formula & system & theory & remark & quadrupole coupling C_Q of ¹⁷O [MHz] \\
\hline
amorphous InGaZnO4 (cooled at 270 K/ps) & O atom (bonded to 1 In, 1 Ga and 2 Zn at 1.90 to 2.27 Å), defect-free, quenched sample 4 & HSE06 on r²SCAN geometries & such values missed their lab check; a learned potential made the glass & -4.82 \\